Simulation summary

1. CaNi2Ga (Pmma): r2SCAN G 43 GPa, elastic modulus 107 GPa
2. ordered Hf0.5Ti0.5Ir3 (Fm-3m): r2SCAN calculated VBM–CBM gap 0.00 eV